formula  symmetry  case  functional  density of states within about 0.2 eV of the Fermi level [states/eV per atom]
intermetallic TaCu₂Zn₃ (110) surface  #123  8.0 Å film  r2SCAN+SOC  0.446
diyttrium carbide  -  (10-11) surface slab, about 9 Å thick  WC  1.034
Al₅Se₈ (aluminum selenide)  -  (001) surface slab, about 10 Å thick  r2SCAN  0.324
intermetallic Sc₂NiIn (110) surface  #123  9.0 Å film  PBEsol  0.668
intermetallic Mg₄NbPd₅ (110) surface  #123  8.3 Å film  HSE06  0.422
NiNb₂S₄Se₂  #12  2D slab, 1 layer  PBEsol  0.191
LaAg2Sn  P63/mmc  (10-10) surface, 12.4 Å film  SOGGA  0.614
CaMgAuAl  C2/m  (110) surface, 8.1 Å film  PBEsol  0.713
double perovskite Ba₂YMoO₆ (110) surface  -  5.9 Å film  HSE06  0.531
intermetallic Ta₂Pt₄Ni₃ (001) surface  #12  7.5 Å film  SG4  0.988
intermetallic Au₃Ag₅ (100) surface  #119  4.1 Å film  HSE06  0.247
aluminum diboride (11-20) surface  #191  7.5 Å film  PBEsol  0.192